When tetragonal Mg6NiPtPd4 in I4/mmm (+1.6% strain along [001], no Poisson relaxation) is calculated with MACE-MPA-0 (machine-learned potential) (remark: doubtful: it relaxed to a cell whose proportions differ from the given one's by over 8%; without LO-TO splitting), the maximum zone-center phonon frequency (no LO-TO splitting) is 273 cm^-1.
When tetragonal FrGaO2 in I-42d is calculated with PBEsol (remark: without LO-TO splitting), the maximum zone-center phonon frequency (no LO-TO splitting) is 784 cm^-1.